Simulation summary

Q: What does RPBE on r2SCAN+rVV10 geometries give for an isolated Ta atom on suspended defect-free single-layer 2H-MoS<sub>2</sub>, strained 4% biaxially in tension (remark: not checked against measurements; the highest hop lies on one face, not in the crossing; assumes that the spin changes freely)?
A: The activation energy for penetration of the sheet from its lowest-energy site is 2.64 eV.

Task: estimate the RPBE on r2SCAN+rVV10 geometries result for single Sb atom on freestanding pristine monolayer ZrS<sub>2</sub> in the 1T phase (remark: not checked against measurements).
Answer: activation energy for penetration of the sheet from its lowest-energy site 2.57 eV

Task: estimate the HSE06+rVV10 on r2SCAN+rVV10 geometries result for single Re adatom on suspended monolayer 1H (trigonal prismatic) MoS<sub>2</sub> with one Mo site occupied by Nb (remark: not checked against measurements; assumes that the spin changes freely; a lower state that displaces an atom of the sheet isn't counted).
Answer: activation energy for penetration of the sheet from its lowest-energy site 2.48 eV

Q: What does HSE06+rVV10 on r2SCAN+rVV10 geometries give for single Nb atom on S-deficient freestanding monolayer 1T-TiS<sub>2</sub>, with a closest pair of S atoms removed from the top and bottom surfaces (remark: not checked against measurements; the empty opening is metastable; assumes that the spin changes freely)?
A: The activation energy for penetration of the sheet from its lowest-energy site is 0.98 eV.

Q: What does rev-vdW-DF2 on r2SCAN+rVV10 geometries give for an isolated Ta atom on suspended defect-free single-layer 2H-WSe<sub>2</sub>, strained 6% biaxially in tension (remark: not checked against measurements)?
A: The activation energy for penetration of the sheet from its lowest-energy site is 4.59 eV.

Task: estimate the HSE06+rVV10 on r2SCAN+rVV10 geometries result for Cr adatom on freestanding perfect graphene, biaxially stretched by 4% (remark: not checked against measurements; assumes that the spin changes freely).
Answer: activation energy for penetration of the sheet from its lowest-energy site 6.53 eV

Task: estimate the r2SCAN+rVV10 result for single Au atom on freestanding 1H-MoTe<sub>2</sub> monolayer with an Te divacancy formed by removing the top and bottom Te atoms of one column (remark: not checked against measurements; leaving the opening costs more; at its deepest site the atom has taken the place of one Mo, which it pushed off).
Answer: activation energy for penetration of the sheet from its lowest-energy site 0.68 eV